DFT results

Within PBEsol, the (100) surface plane of tetragonal As1 Cd1 Co1 (#129) (8.0 Å film) is found to have a work function Φ of 4.43 eV.
The (10-11) surface of Hf3Sb2S3 (P-62m) (10.0 Å film) was studied in r2SCAN, where its work function Φ equals 5.23 eV.
Within LDA, the (11-20) surface plane of hexagonal close-packed aluminium (9.9 Å film) is found to have a work function Φ of 4.11 eV. As measured, Al (Fm-3m) has a work function of 4.28 eV (clean metal electrode).
Within PBEsol, the (010) surface plane of alpha-zirconium monosilicide (#62) (9.5 Å film) is found to have a work function Φ of 3.60 eV.
Within AM05, the (101) surface plane of tetragonal As2 Fe2 K1 (#139) (3.6 Å film) is found to have a work function Φ of 4.00 eV.
The (001) surface plane of monoclinic Al1 Cu1 (#12) (4.3 Å film) was studied in LDA, where its work function Φ equals 4.82 eV.
The (001) surface plane of tetragonal C3 Hf1 Ta2 (#139) (13.5 Å film) was studied in r2SCAN, where its work function Φ equals 3.56 eV.
The (110) surface plane of tetragonal barium silicide (BaSi2) (#141) (8.3 Å film) was studied in r²SCAN+rVV10, where its work function Φ equals 3.22 eV.